At the HISS level, tetragonal InTiAl2Sb4 (#82) (remark: doubtful) shows a calculated E_gap of 1.41 eV.
At the r2SCAN+SOC level, trigonal Ta2Sn2S7Se (#156) (+0.75% [11-20] uniaxial strain) shows a calculated E_gap of 0.00 eV.
At the SCAN level, tetragonal Sb2Al3As5 (#119) (P = 3 GPa) shows a calculated E_gap of 0.00 eV.
At the HSE06 level, triclinic W8NbMo (#2) (-1.5% isotropic strain within the (001) plane) shows a calculated E_gap of 0.00 eV.
At the r2SCANh level, BaNiCl6 (R-3m) shows a calculated E_gap of 0.91 eV.
At the HSE06 level, orthorhombic CuCrO2 (#63) (P = 1.5 GPa) shows a calculated E_gap of 3.26 eV. In experiments on CuCrO2 (R-3m) at ambient pressure, the band gap is 3.2 eV.
At the PBEsol+D3 level, stannite Cu2HgSiTe4 (I-42m) (+1.6% uniaxial strain along [100]) shows a calculated E_gap of 0.00 eV.
At the HSE06 level, monoclinic Y3Sc2InN6 (#10) shows a calculated E_gap of 1.57 eV.
At the B1WC level, thortveitite (Sc2Si2O7) (C2/m) (-0.5% uniaxial strain along [001]) shows a calculated E_gap of 6.12 eV.
According to LAK, trigonal ZrAl2Si2 (#164) has a calculated E_gap of 0.00 eV.
According to DD-RSH-CAM, monoclinic K2HgSiSSe3 (#8) has a calculated E_gap of 2.07 eV.
According to BEEF-vdW, orthorhombic GaAl2BAs4 (#25) has a calculated E_gap of 0.64 eV.
According to HSE06, orthorhombic LaSbO4 (#65) has a calculated E_gap of 2.63 eV.
At the HSE06 level, CaY2InS (P4/mmm) (on the lattice of CaLa2InS) shows a calculated E_gap of 0.00 eV.
At the PBEsol+DMFT level, tetragonal Fe5Ni (#123) (remark: not the ground state) shows a calculated E_gap of 0.00 eV.
At the HSE06 level, cubic Cs3TeO4Cl (#215) shows a calculated E_gap of 4.94 eV.